Simulation summary

* HfN [Fm-3m], interstitial Sn (Sn_i) diffusion: optB86b-vdW on r²SCAN geometries (remark: not checked against measurements) 3D migration barrier 3.19 eV, formation energy of the highest transition state for Sn migration, referenced to bulk Sn 16.16 eV, E_int − E_min, with E_int for the true interstitial and E_min for the lowest-energy form, on a host site 2.84 eV, Em for the direct interstitial mechanism, solute never residing on a host site 0.42 eV
* rocksalt TaC [Fm-3m], interstitial He (He_i) diffusion, path: the lowest for long-range travel: r2SCAN (remark: not checked against measurements) migration barrier Em 0.64 eV, activation volume for migration (positive when the barrier increases with pressure) 2.0 Å³, lowest slope of migration energy vs. tensile biaxial strain in the (001) plane among hop orientations -271 meV/%, maximum ∂Em/∂ε_biax over orientations, (001) plane, tensile strain positive 34 meV/%, lower limit over orientations of the slope of hopping barrier versus tensile strain, uniaxial loading along [100] -115 meV/%, largest (most positive) strain coefficient of the migration energy among orientations, under uniaxial tension along [100] 143 meV/%
* Ta4N5 [I4/m], interstitial Ni (Ni_i) diffusion: optB86b-vdW on r²SCAN geometries (remark: not checked against measurements) migration energy along [001] 5.16 eV, upper bound on the migration barrier for three-dimensional diffusion 5.16 eV, formation energy of the highest transition state for Ni migration, referenced to bulk Ni 7.05 eV
* IrSi [Pnma], Zn migration by the vacancy mechanism, on Si's site, paired with a vacancy of Si, axes b < a < c: PBEsol on r²SCAN geometries (remark: not checked against measurements; activation energies built on it missed their lab check) migration energy along [010] 0.98 eV, upper bound on the migration barrier for three-dimensional diffusion 1.72 eV, energy of the highest solute–vacancy exchange transition state above the lowest-energy solute–vacancy pair 0.53 eV
* rutile SnO2 [P4_2/mnm], interstitial Au (Au_i) diffusion, path: the lowest for long-range travel along one line, charge +3: HSE06 (remark: not checked against measurements) migration barrier Em 0.86 eV, activation volume for migration (positive when the barrier increases with pressure) 0.3 Å³, dE_m/dε for in-plane biaxial strain, (001) plane (ε > 0 in tension) -43 meV/%, dE_m/dε (uniaxial stress ∥ [100], tensile ε > 0) -9 meV/%
* diffusion of the pair of substitutional Ge and a vacancy on Si sites along the (211) twin boundary in C11b WSi2: RPBE (remark: not checked against measurements) migration energy along [1-20] 1.65 eV, migration energy along [21-5] 1.65 eV, minimum migration barrier over directions, relative to the bulk value 0.90 eV
* diffusion of the interstitial B along the Σ7 (321)[-111] symmetric tilt grain boundary in CsCl-type RuAl: PBEsol (remark: not checked against measurements) migration energy along [-111] 1.05 eV, migration energy along [1-45] 2.64 eV, minimum migration barrier over directions, relative to the bulk value -0.32 eV, migration barrier in the easiest direction minus the bulk's, plus the segregation energy -1.81 eV
* Ta2N [P-31m], vacancy-mediated Cd diffusion, substituting for Ta, as a complex with a vacant Ta site: r2SCAN (remark: not checked against measurements; activation energies built on it missed their lab check) migration barrier within the (001) plane 3.95 eV, upper bound on the migration barrier for three-dimensional diffusion 4.60 eV, energy of the highest solute–vacancy exchange transition state above the lowest-energy solute–vacancy pair 0.95 eV
* Ti2CN [I4_1/amd], vacancy-mediated Au diffusion, ordered-alloy cell, substitutional defect at Ti as a complex with a Ti monovacancy: PBEsol on r²SCAN geometries (remark: not checked against measurements; activation energies built on it missed their lab check) migration energy along [010] 3.29 eV, upper bound on the migration barrier for three-dimensional diffusion 3.48 eV, energy of the highest solute–vacancy exchange transition state above the lowest-energy solute–vacancy pair 1.98 eV
* rhombohedral LaAlO3 [R-3c], He migration by the interstitial mechanism, path: the lowest for long-range travel, charge 0: HSE06 (remark: not checked against measurements) migration barrier Em 0.91 eV
* beta-SiC, interstitial vanadium diffusion, path: the lowest for long-range travel, charge +2: r2SCAN (remark: a change of spin could lower the barrier; not checked against measurements) migration barrier Em 2.85 eV
* NbC [Fm-3m], vacancy-mediated Ag diffusion, substituting for Nb, as a complex with a vacant Nb site: RPBE on r²SCAN geometries (remark: not checked against measurements; the ideal crystal is unstable in this method; an upper bound; activation energies built on it missed their lab check) 3D migration barrier 3.42 eV, energy of the highest solute–vacancy exchange transition state above the lowest-energy solute–vacancy pair 2.35 eV
* diffusion of the pair of substitutional Cl and a vacancy on Cu sites along the Σ5 (310)[001] symmetric tilt grain boundary in θ-CuAl2: PBEsol (remark: not checked against measurements; a lower path may exist) migration energy along [001] 1.54 eV
* diffusion of B on interstitial sites along the (110) twin boundary in NiSi of MnP type: RPBE (remark: not checked against measurements; the defect's lowest form includes an antisite, and might come apart; some host atoms leave their sites in the lowest form) migration energy along [001] 0.50 eV, migration energy along [1-10] 0.50 eV, minimum migration barrier over directions, relative to the bulk value -0.28 eV, migration barrier in the easiest direction minus the bulk's, plus the segregation energy -0.70 eV
* diffusion of the pair of substitutional Ti and a vacancy on Al sites along the Σ3 (111)[1-10] symmetric tilt grain boundary in CsCl-type IrAl: r2SCAN (remark: not checked against measurements) migration energy along [1-10] 1.80 eV, migration energy along [11-2] 1.80 eV, minimum migration barrier over directions, relative to the bulk value -1.88 eV, migration barrier in the easiest direction minus the bulk's, plus the segregation energy -1.01 eV
* TiAlN2 [I4_1/amd], vacancy-mediated Pd diffusion, ordered-alloy cell, substitutional defect at N as a complex with a N monovacancy: RPBE on r²SCAN geometries (remark: not checked against measurements; activation energies built on it missed their lab check) migration barrier within the (001) plane 3.30 eV, upper bound on the migration barrier for three-dimensional diffusion 3.53 eV, energy of the highest solute–vacancy exchange transition state above the lowest-energy solute–vacancy pair 1.30 eV
* Mo2C [Pbcn], interstitial vanadium diffusion, cell edges ordered a < c < b: optB86b-vdW on r²SCAN geometries (remark: not checked against measurements) migration energy along [001] 1.01 eV, 3D migration barrier 1.61 eV, formation energy of the highest transition state for V migration, referenced to bulk V 4.85 eV
* ZrC [Fm-3m], vacancy-mediated Bi diffusion, substituting for C, as a complex with a vacant C site: PBEsol on r²SCAN geometries (remark: not checked against measurements; activation energies built on it missed their lab check) 3D migration barrier 3.56 eV, energy of the highest solute–vacancy exchange transition state above the lowest-energy solute–vacancy pair 2.70 eV
* Ta [Im-3m], Pd migration by the vacancy mechanism, path: the lowest for long-range travel, on Ta's site, paired with a vacancy of Ta: RPBE migration barrier Em 1.28 eV
* diffusion of the pair of substitutional Sb and a vacancy on Si sites along the coincidence interface of C54 TiSi2(001) with Si-terminated 3C-SiC(111), 3:7 surface cell match, 10.7° rotation, SiC strained by 1.6% and 1%, a < b < c setting: r2SCAN (remark: this method missed its lab check; an idealized interface) migration energy along [110] 1.91 eV, migration energy in the plane, orthogonal to [110] 1.91 eV, minimum migration barrier over directions, relative to the bulk value 1.02 eV, migration barrier in the easiest direction minus the bulk's, plus the segregation energy -1.06 eV
* diffusion of the Ti self-interstitial along the Σ5 (310)[001] symmetric tilt grain boundary in rock-salt TiN: r2SCAN (remark: not checked against measurements) migration energy along [001] 2.72 eV, migration energy along [1-30] 2.28 eV, minimum migration barrier over directions, relative to the bulk value 2.12 eV, migration barrier in the easiest direction minus the bulk's, plus the segregation energy -5.61 eV
* diffusion of the pair of substitutional Ru and a vacancy on Al sites along the Σ5 (210)[001] symmetric tilt grain boundary in L12 Al3Sc: RPBE (remark: not checked against measurements; may depend on the cell's width) migration energy along [1-20] 2.39 eV, minimum migration barrier over directions, relative to the bulk value -0.32 eV, migration barrier in the easiest direction minus the bulk's, plus the segregation energy -2.09 eV
* Hf [P6_3/mmc], vacancy-mediated Cr diffusion, substituting for Hf, as a complex with a vacant Hf site: optB86b-vdW on r²SCAN geometries (remark: not checked against measurements) migration barrier within the (001) plane 0.79 eV, upper bound on the migration barrier for three-dimensional diffusion 0.82 eV, energy of the highest solute–vacancy exchange transition state above the lowest-energy solute–vacancy pair 0.79 eV, solute–vacancy binding enthalpy at 0 K (positive when the pair is bound) -0.01 eV
* TaN [P-6m2], vacancy-mediated Ca diffusion, substituting for Ta, as a complex with a vacant Ta site: PBEsol on r²SCAN geometries (remark: not checked against measurements; a structure wasn't relaxed in its final electronic state; activation energies built on it missed their lab check) migration barrier within the (001) plane 3.86 eV, upper bound on the migration barrier for three-dimensional diffusion 4.17 eV, energy of the highest solute–vacancy exchange transition state above the lowest-energy solute–vacancy pair 1.10 eV